First-principles data

r²SCAN gives Sn3As4 (space group P-43m) a net magnetic moment of 0.00 μB per atom. r²SCAN gives Sc₃Zr₃TaN₈ (space group P2/m) a least plasma energy over polarisations of 4.00 eV, a ratio of the second-greatest to the greatest of the three principal plasma energies of 0.93, a share of sunlight that a flat surface absorbs of 58 %, a transmittance of daylight through a film 10 nm thick of 82 %, a plasmonic quality −ε1/ε2 at 633 nm of 0.00 and a reflectance at 633 nm of 9 %. r²SCAN predicts that a (121)-oriented SrNbO₃ surface (space group Pnma) has a surface energy of 1.47 J/m². r²SCAN gives half-Heusler ZrRuTe a shear modulus of 67 GPa and a Young's modulus of 174 GPa. r²SCAN predicts that the (10-1) surface of SrLaBi3Nb2O11Te (space group P21) has a surface energy of 0.72 J/m². GGA-PBEsol predicts that a (20-1)-oriented La₂Si₂ON₄ surface (space group P2₁) has a surface energy of 1.15 J/m². r2SCAN, from the optical spectrum predicts that GaAl₆ (space group Pbcm) has a plasma energy of the free electrons of 6.27 eV. r²SCAN gives PbLa₂S₄ (space group I-42d) a density of 5.95 g/cm³, an energy above competing phases of 14 meV/atom and a cohesive energy of 5.19 eV/atom. r2SCAN+rVV10 predicts that PrNdTe₂ (space group P4/mmm) has a density of 6.99 g/cm³, an energy above competing phases of 1 meV/atom and a states at Fermi level of 0.56 per eV per atom. Boltzmann equation in r2SCAN predicts that GeRuO4 (space group Cmmm) (temperature: 300) (remark: without scattering by spins) has a mean lattice thermal conductivity in r2SCAN at 300 K of 47.0 W/(m K), a lattice thermal conductivity in its worst direction at 300 K by the Boltzmann equation in r2SCAN of 38.07 W/(m K) and a ratio of the best direction's lattice thermal conductivity to the worst's at 300 K by the Boltzmann equation in r2SCAN of 1.67. r²SCAN gives Rb2K4O (space group I4/mmm) a width of the hyperbolic range of photon energy of 0.00 eV, a chroma C* of 24, a lightness L* of 79, a redness a* of 3, a yellowness b* of 24 and a least plasma energy over polarisations of 2.46 eV. r²SCAN gives CaRuIr (space group Imma) a formation energy of -0.23 eV per atom. r2SCANh predicts that LaAlTiSnO₆ (space group R3) (remark: without LO-TO splitting) has a highest zone-center phonon frequency of 805 cm⁻¹. Boltzmann equation in PET-MAD, on a structure that the potential relaxed and DFT didn't predicts that sodium gallate (space group R-3m) (temperature: 300) has a mean lattice thermal conductivity at 300 K by the Boltzmann equation in a learned potential of 12.52 W/(m K), a lattice thermal conductivity in its best direction at 300 K by the Boltzmann equation in a learned potential of 14.79 W/(m K), a lattice thermal conductivity in its worst direction at 300 K by the Boltzmann equation in a learned potential of 7.97 W/(m K), a ratio of the best direction's lattice thermal conductivity to the worst's at 300 K by the Boltzmann equation in a learned potential of 1.86, a mean lattice thermal conductivity with one isotope of each element at 300 K by the Boltzmann equation in a learned potential of 12.59 W/(m K) and a mean width of the phonons, as a share of their frequency, at 300 K by the Boltzmann equation in a learned potential of 2.45 %. r2SCAN+rVV10 predicts that PtGeIrAsS2 (space group Pca21) has a bulk modulus of 170 GPa. r2SCAN+rVV10 gives PbAl9P9Te2S36 (space group P1) a volume of 25.2 Å³ per atom. r²SCAN gives chromium niobate (space group P2/c) a volume of 12.0 Å³ per atom. DD-RSH-CAM with spin-orbit coupling gives ZnBe₃Se₄ (space group P-43m) a calculated band gap of 3.85 eV. Boltzmann equation in PET-MAD, on a structure that the potential relaxed and DFT didn't gives CsKAl₂O₄ (space group P-1) (temperature: 300) a mean lattice thermal conductivity at 300 K by the Boltzmann equation in a learned potential of 1.94 W/(m K), a lattice thermal conductivity in its best direction at 300 K by the Boltzmann equation in a learned potential of 2.86 W/(m K), a lattice thermal conductivity in its worst direction at 300 K by the Boltzmann equation in a learned potential of 0.46 W/(m K), a ratio of the best direction's lattice thermal conductivity to the worst's at 300 K by the Boltzmann equation in a learned potential of 6.29, a mean lattice thermal conductivity with one isotope of each element at 300 K by the Boltzmann equation in a learned potential of 1.94 W/(m K) and a mean width of the phonons, as a share of their frequency, at 300 K by the Boltzmann equation in a learned potential of 4.02 %. r²SCAN predicts that a (10-1)-oriented MgFe₂As₂ surface (space group P2/c) has a surface energy of 0.69 J/m². r2SCAN+D4 predicts that W2Si3As3Se4 (space group P-6) (temperature: 300) has a mean lattice thermal conductivity with one isotope of each element at 300 K by the Boltzmann equation in r2SCAN of 47.87 W/(m K), a share of the heat-carrying phonons' scattering that is by four-phonon collisions at 300 K by the Boltzmann equation in r2SCAN of 7.4 % and a free path beyond which half of the heat is carried at 300 K by the Boltzmann equation in r2SCAN of 270.8 nm. r²SCAN gives La₂SnTe (space group P4/mmm) a net magnetic moment of 0.00 μB per atom. PBEsol, with HSE06's band energies predicts that CuAlTe2 (space group I-42d) has an acoustic phonons' share of the holes' resistance, to the nearest 5% of 10 %, a momentum relaxation time of holes of 94 fs, a hole mobility along c, where the crystal is tetragonal, trigonal or hexagonal of 380 cm²/(V s), a hole mobility from full matrix elements, along the best axis of 380 cm²/(V s), a size of the Seebeck coefficient with 10¹⁸ holes per cm³, by that model of 390 μV/K and a holes' density-of-states mass on HSE06's bands of 0.52 mₑ. r²SCAN predicts that a (110)-oriented TlAgZn₂As₂Se₄S₂ surface (space group I222) (remark: may be polar) has a surface energy of 0.41 J/m².